| compound | symmetry | method | result |
|---|---|---|---|
| orthorhombic S2Br2 | Aea2, No. 41 | r2SCAN+rVV10 | B/G 1.57; longitudinal speed of sound 2.46 km s⁻¹; transverse sound velocity 1.44 km s⁻¹; average sound velocity 1.60 km s⁻¹; T_D 156 K; minimum lattice thermal conductivity 0.32 W/m-K |
| orthorhombic Na3AlSb2 | Ibam, No. 72 | r2SCAN+rVV10 | calculated minimum direct band gap 1.29 eV; calculated E_gap with SO coupling 0.83 eV |